Simulation summary

rhombohedral AsGaSe2Te [R3m, No. 160] by r²SCAN+rVV10 (remark: doubtful: so small a gap may close between the k-points) → calculated energy gap 0.05 eV
hexagonal PbS2V [P63/mmc, No. 194], -1% (11-20) biaxial strain by rev-vdW-DF2 → calculated energy gap 0.00 eV
monoclinic Se2Te2TiZr [Pm, No. 6] by optB88-vdW → calculated energy gap 0.00 eV
zinc-blende ZnSe [F-43m], +1.2% biaxial strain in the (001) plane by WC → calculated energy gap 1.22 eV [lab value: unstrained ZnSe (F-43m): band gap = 2.8 eV (0 K)]
orthorhombic SSe2Te2Zn5 [Imm2, No. 44] by DFT-LDA → calculated energy gap 0.98 eV
K2Li2TeSe3 [P3m1], at 0.5 GPa by HSE06@PBE → calculated energy gap 1.24 eV
rhombohedral Ga7N4P3 [R3m, No. 160], uniaxial [0001] strain of +3% by DFT (PBEsol) → calculated energy gap 0.00 eV
TaC [P-6m2], on the lattice of TaN by SCAN → calculated energy gap 0.00 eV